Simulation summary

| Crystal | Space group | System | Method | Remark | Result |
|---|---|---|---|---|---|
| HfO2:(La,Ta) in the polar Pca2₁ phase, on 6.25% and 6.25% of cation sites respectively | - | (001) film, 0% epitaxial strain, one Hf28La2Ta2O64 SQS supercell | r²SCAN | not checked against measurements | lattice parameter a 5.274 Å; b-axis lattice constant 5.070 Å; c-axis lattice parameter 5.096 Å |
| pseudomorphic Ni/Ti(0001) | - | 2 monolayers | r2SCAN+rVV10 | the slab's magnetism may be an artefact | work function 4.16 eV; closest film–substrate contact to Ti, first film layer 2.47 Å; abs(ms) per atom in the topmost layer, Hirshfeld partitioning 1.05 μ_B; surface d-band center vs. EF, top layer -1.74 eV |
| Σ3 (22-1)/(001)[1-10] asymmetric tilt grain boundary in rock-salt ZrN | - | - | r2SCAN + Landauer transport | this method missed its lab check on pure metals' clean boundaries; a lower structure may exist; may not be converged | resistance-area product 2.08 fΩ m²; mean electron reflection probability for incidence from the (22-1) grain 70.9 %; mean electron reflection probability for incidence from the (001) grain 68.2 %; Landauer conductance per unit area 0.3352 ×10¹⁵ S/m² |
| the gas-phase dissociative ionization e⁻ + tBuBr → CH3CBrCH3 + CH3⁺ + 2 e⁻ | - | parent molecule: tert-butyl bromide | r2SCAN-D4//ωB97X-D3(BJ) | - | thermochemical onset at 0 K 13.45 eV |
| diamond cubic Si | Fd-3m | Zn on Si's site next to a vacancy of Si, in its lowest form at each charge | HSE | - | minimum principal component of the elastic dipole tensor for q = 0 (positive = expansive) -22.0 eV; middle principal value of the elastic dipole tensor Pij at q = 0 (positive = expands the crystal) -10.6 eV; largest principal value of the elastic dipole tensor in charge state 0 (positive for lattice expansion) -10.6 eV |
| InGaZnO4 | P2/m | vacancy of Ga next to interstitial H, Ga and Zn ordered in rows, charge -1, spin 1/2, about C1 symmetry, nucleus: Ga with 5 O at 1.86 to 2.18 Å, 1.89 Å from the atom with the most spin | PBEsol on HSE06 geometries | this charge is never the stable one | CQ(⁶⁹Ga) -9.61 MHz; ∫(ρ↑ − ρ↓) dV over the atom's Voronoi cell -0.006 electrons |
| Si4O5N2/Si(001) | - | Si dangling bond (backed by three Si, a centre of the Pb family) with P in place of the Si near the interface, Si side of interface 1, d = 0.9 Å | HISS | one site in one model; not checked against measurements | passivation reaction energy (negative if exothermic) exchanging atoms with black P and Si (Fermi level at mid-gap of Si) -1.45 eV |
| gas-phase reaction NiCl2(NMe3) → NiCl2 + NMe3 | - | - | a collision-limit estimate on ωB97M-V//PBE0-D3(BJ) | not checked against measurements; unsure, as CCSD(T) disagrees | common logarithm of an upper bound on the high-pressure-limit rate constant in s⁻¹ at 200 °C 2.3; common logarithm of an upper bound on the high-pressure-limit rate constant in s⁻¹ at 300 °C 4.9; common logarithm of an upper bound on the high-pressure-limit rate constant in s⁻¹ at 400 °C 6.7 |
| Ti(HCl)(NH)Cl3* → Ti(NH)Cl3* + HCl* on N/Ti-terminated TiN(100) | - | - | r2SCAN+rVV10//rev-vdW-DF2 | the same calculation in rev-vdW-DF2 missed its lab check; freeing the products takes more than this barrier; only an estimate, as no saddle converged; a reactant or product has no intact minimum | energy barrier for the surface reaction from the adsorbed initial state 0.20 eV |
| α-Al2O3 | R-3c | hafnium-on-aluminum substitution neighboring a carbon-on-aluminum substitution (Hf_{Al}–C_{Al}), charge +2, C3 symmetry, local vibrational mode: the highest of 2, 2-fold degenerate | HSE06 at r2SCAN's lattice | its lab check passed, but had no case like this | ν_harm 1448 cm⁻¹ |
| CF2 on the (101) surface of α-cristobalite SiO2 carrying 4.9 Si–CH3 groups per nm² | - | coverage 0.61 per nm², reacted: CHF2 (with H from the surface, on C) | rev-vdW-DF2//r2SCAN+rVV10 | not checked against measurements; other products may be lower | adsorption energy with surface reaction, referenced to the gas-phase molecule (exothermic negative) -2.68 eV |
| amorphous indium gallium zinc oxide with an atomic ratio of In:Ga:Zn = 2:1:2 | - | Ga atom (neighbours O at 1.86, 1.89 and 1.90 Å; H at 1.60 Å; nearest metal Ga at 2.99 Å; 1.6 Å from the defect) at interstitial H (charge -1; as H on metal; nearest metals Ga at 1.6 Å, Ga at 2.1 Å, Zn at 2.9 Å, Ga at 3.2 Å and Ga at 3.2 Å) | r2SCAN ΔSCF | not checked against measurements; a learned potential made the glass; usually not the lowest form at this charge; without the cell's charged background, about 0.2 eV higher per unit of positive charge | Ga 2p core-level shift (CLS) from the mean Ga binding energy in the pristine film -0.05 eV |
| splitting of surface-bound CCHCCHC into surface-bound CCHC and CHC on the Si-terminated (210) face of TiSi (b shortest, a longest) | - | - | harmonic transition-state theory on RPBE//rev-vdW-DF2 | the barrier may be too low, as DFT didn't follow the whole path | lg(k_fwd/s⁻¹) at 200 °C -0.1; lg(k_fwd/s⁻¹) at 300 °C 2.2; lg(k_fwd/s⁻¹) at 400 °C 3.9; log10 of the reverse reaction rate per site in s⁻¹ at unit coverages and 300 °C 5.3 |
| aqueous conversion of [MoO2(C3H2O4)(OH)(H2O)]⁻ (distorted octahedral, singlet, ligand bound by 2 carboxyl O) to [MoO2(C3H2O4)(OH)]⁻ (trigonal bipyramidal, singlet, ligand bound by 2 carboxyl O) | - | balanced by liquid water; ligand, in any protonation state: malonate | LC-ωPBE-D3(BJ)/SMD//B3LYP-D4 with no outer waters | not checked against measurements | standard Gibbs free energy change at 25 °C -0.5 kJ/mol |
| ligand dissociation step Al(CH3CH(CH3)O)(CH3)_ads → Al(CH3)_ads + CH3CH(CH3)O_ads on the Al-terminated Al3Ti(110) slab | - | - | r2SCAN+rVV10//rev-vdW-DF2 | the same calculation in rev-vdW-DF2 missed its lab check; the saddle has no imaginary mode on a rigid slab | energy barrier for the surface reaction from the adsorbed initial state 0.60 eV |
| a-SiCN:H with 39 at.% H (modeled as Si36N22C28H54) | - | one CO2 molecule, at the minimum-energy site of one simulation cell, centre 2.51 Å from the closest atom of the guest-free glass, closest contact O···H = 2.20 Å | r2SCAN+rVV10 | not checked against measurements; the glass is a bond-switching model; for the intact gas, which may also react with the glass | dissolution energy (referenced to the free gas, negative if favorable) -0.56 eV; vibrational zero-point contribution to the solution energy E_sol 0.02 eV |
| Si-doped antipolar orthorhombic Pbca ZrO2 with 6.25% of the cation sites occupied by Si | - | +3% biaxial strain relative to the polar phase's (001) plane, lowest-energy orientation for this phase, one Zr30Si2O64 SQS cell | GGA-PBEsol | not checked against measurements | energy relative to the monoclinic film 123.8 meV per formula unit |
| amorphous Si3N4 surface with 4.3 NH2 nm⁻² and 4.3 NH nm⁻² | - | tetrakis(dimethylamido)hafnium adsorbed on a full inhibitor layer of butyltrihydroxysilane (bound by Si(nBu)(OH)3 + NH2* → SiC4H11O3* + NH3; 3.4 per nm²), less one molecule per cell,, simulation cell cross-section 1.16 nm² | optB88-vdW//r2SCAN+rVV10 | not checked against measurements; one patch of a glass that a learned potential made; the reference layer relaxed to a lower form; the slab has a lower form | adsorption energy for molecular (undissociated) adsorption, negative if favorable -1.67 eV |
| uncovered (110) face of molybdenum | - | C atom (in CH3O; bonded to 3 H and O) of reacted Si(nPr)(OMe)3 (split into C5H13O2Si (on Mo) and CH3O (on Mo)), at a coverage of 0.65/nm² | PBEsol ΔSCF on r2SCAN+rVV10 geometries | not checked against measurements; other products may be lower | core-level C 1s binding-energy shift (relative to C bonded to 3 H and O in gaseous Si(nPr)(OMe)3, after adding the adsorbate-free surface's work function) -1.25 eV |
| zinc-blende InSb | F-43m | yttrium-on-indium substitution (Y_{In}) | DD-RSH-CAM | this method missed its lab check | only stable charge state 0.00 e |
| amorphous Ta2O5 with 4.7 OH per nm² | - | reaction O-H* + Ru(EtCp)2 → O-Ru(EtCp)* + EtCpH (Ru(EtCp)2 = bis(ethylcyclopentadienyl)ruthenium) at a full inhibitor layer of acetylacetone (enol) (bound by Hacac + OH* → C5H7O2* + H2O; 3.1 per nm²), less one molecule per cell,, 1.27 nm² cell | r2SCAN+rVV10 | not checked against measurements; one patch of a glass that a learned potential made; the slab has a lower form | adsorbed-product state energy with respect to the isolated reactants 0.07 eV; net reaction energy with reactants and products at infinite separation 1.58 eV |
| amorphous HfO2 with an unpassivated surface | - | reaction Hf* + 4 HCOOH(g) → Hf vacancy holding 4 H + Hf(HCOO)4(g) at a top Hf atom (originally bonded to 5 O), 1.19 nm^2 surface supercell | rev-vdW-DF2//r2SCAN+rVV10 | r2SCAN+rVV10 missed its lab check on which materials etch; one patch of a glass that a learned potential made | overall ΔE per removed atom -2.82 eV |
| gaseous Ni(EtCp) | - | name: (ethylcyclopentadienyl)nickel | binary-encounter-Bethe (BEB) theory on Hartree-Fock orbitals with an ωB97M-V threshold | not checked against measurements; Hartree-Fock's electronic state may differ from DFT's | electron-impact TICS at 50 eV 17.6 Å²; electron-impact TICS at 70 eV 19.0 Å²; electron-impact TICS at 100 eV 18.9 Å²; electron-impact TICS at 200 eV 15.8 Å²; electron-impact TICS at 500 eV 9.80 Å²; electron-impact TICS at 1000 eV 6.10 Å² |
| amorphous indium gallium zinc oxide with an atomic ratio of In:Ga:Zn = 2:3:1 | - | 18 O atoms (those within 4 Å of the defect) at an O vacancy holding one H (charge -1; as H on metal; the missing O was bonded to 2 In, 1 Ga and 1 Zn; nearest metals In at 1.5 Å, In at 1.8 Å, In at 2.6 Å, In at 2.8 Å and Ga at 3.4 Å) | r²SCAN | not checked against measurements; a learned potential made the glass; metals trap two of the electrons, and in HSE06 such forms are almost never as stable as charge +1; without the cell's charged background, about 0.2 eV higher per unit of positive charge | mean initial-state O 1s core-level shift (CLS) in binding energy vs. the same atoms without the defect 0.07 eV |
| Ge-Si bond-breaking step in wet etching of SiGe (modeled by the Ge(SiH3)2F-SiH3 cluster) by liquid water | - | associative mechanism, in pure water, 3 extra water molecules treated explicitly | LC-ωPBE-D3(BJ)/SMD//B3LYP-D4 | this method missed its lab check; the change with temperature is unreliable; ωB97M-V's barriers for Ge and SiGe are far above those from measured etch rates | log10 k (Eyring, per bond, k in s⁻¹, 80 °C, pure water) -14.0; log10 k (Eyring, per bond, k in s⁻¹, 160 °C, pure water) -10.5 |
| amorphous indium gallium zinc oxide with an atomic ratio of In:Ga:Zn = 1:3:2 | - | Ga atom (bonded to 4 O; 2.99 Å from the defect) at interstitial H (charge +1; as a hydroxyl; nearest metals Zn at 2.5 Å, In at 2.7 Å, Zn at 2.8 Å, Ga at 3.0 Å and Zn at 3.0 Å) | r²SCAN | not checked against measurements; a learned potential made the glass; without the cell's charged background, about 0.2 eV higher per unit of positive charge; with the core hole its sign may differ | initial-state Ga 1s core-level binding energy shift relative to the Ga average in the defect-free film -0.03 eV; initial-state ΔBE(Ga 1s) vs. the same atom without the defect 0.07 eV |
| gaseous As(NMe2) | - | - | ωB97M-V//PBE0-D3(BJ) | spin-contaminated; a ground state's spin is unsure | ΔEST (ET − ES) 1.2 kJ/mol |
| 1H-MoS2 monolayer, free-standing, with one top-side S point vacancy and one Ag atom | - | - | RPBE on r2SCAN+rVV10 geometries | the same calculation in r2SCAN+rVV10 missed its lab check | Eb at the lowest-energy site, relative to the free atom (positive = bound) 1.47 eV; saddle-point energy for permeation relative to the free atom 4.93 eV; ΔE_min (ref. adatom on pristine sheet) -1.31 eV; energy relative to an adatom on the pristine sheet at the transition state for passing through 5.09 eV |
| gas-phase ligand-exchange reaction WOF4 + BH3 → WH(O)F3 + BH2F | - | - | ωB97X-D3(BJ) | - | W–H internuclear separation for the new bond in the first-listed product 1.71 Å; first-product Mayer bond order for the newly created W–H bond 0.94; partial atomic charge (Hirshfeld) on W in product 1 0.90 e; B-F bond length in the second product (bond formed by the reaction) 1.32 Å; Mayer bond order of the new B-F bond in the second product 1.21; Hirshfeld charge at the B center of the second product 0.26 e |
| H2S bound to hydroxylated monoclinic ZrO2(001), areal density of bridging OH 7.5/nm² | - | not dissociated, surface concentration 0.93E14 cm-2 | r2SCAN+rVV10 | - | shortest bond from adsorbate S to surface Zr 2.99 Å; d_min(H···S) for O-H···S hydrogen bonds donated by the surface 2.58 Å; largest S-H bond length change upon adsorption 0.004 Å |
| the reaction AlClF2* → AlF2* + Cl* on Al-terminated Al3Ta(110) | - | - | optB88-vdW//rev-vdW-DF2 | this method puts whole depositions too far uphill | reaction energy with each species adsorbed separately 0.72 eV |
| rutile-type TiO2 with 2 substitutional Al on the Ti sublattice and 1 vacancy on the O sublattice per 8-formula-unit cell | - | lowest-energy config. found, (110) film, -2% biaxial strain, SG Cm, ideal rutile axes a ≤ b, single-domain, 0 K, const. strain | GGA-PBEsol | the same calculation in r2SCAN+rVV10 missed its lab check; undoped rutile TiO2 comes out much too soft | isotropic average of the static dielectric tensor 27.2; out-of-plane ε(0) 22.6; static dielectric tensor component εaa 21.7; static permittivity in the b direction 21.7; static permittivity parallel to the c axis 38.1 |